Computed values

Formula, Case, Functional, Remark, "Log10 of the net rate per site in s⁻¹, ignoring competing reactions (150 °C)", "Log10 of the net rate per site in s⁻¹, ignoring competing reactions (250 °C)", "Log10 of the net rate per site in s⁻¹, ignoring competing reactions (350 °C)"
clean Mo(110), "reaction Mo(MeCp)(CO)2(NO) → O* + C8H7MoNO2* (Mo(MeCp)(CO)2(NO) = dicarbonyl(methylcyclopentadienyl)(nitrosyl)molybdenum) at a full inhibitor layer of butanethiol (bound by BuSH → C4H9S* + ½ H2; 5.9 per nm²), at a gas pressure of 10 Pa, in a 1.54 nm² simulation cell", transition-state theory on r2SCAN+rVV10, "not checked against measurements; from a constrained structure, not a true saddle; the final products' energy is unknown; the top may be a constrained point on the way into the layer; with estimated vibrations", -43.7, -36.2, -31.0
a-SiO2 slab with 4.1 surface OH per nm², "reaction [C2H2N3]* + Hf(NMe2)4 → NMe2* + [C2H2N3]Hf(NMe2)3 (Hf(NMe2)4 = tetrakis(dimethylamido)hafnium) at a full inhibitor layer of 1,2,4-triazole (bound by triazole + OH* → C2H2N3* + H2O; 3.4 per nm²), at a gas pressure of 10 Pa, in a 1.45 nm² simulation cell", transition-state theory on optB88-vdW//r2SCAN+rVV10, "not checked against measurements; from a constrained structure, not a true saddle; one patch of a glass that a learned potential made; the slab has a lower form; with estimated vibrations", -0.6, -1.4, -2.0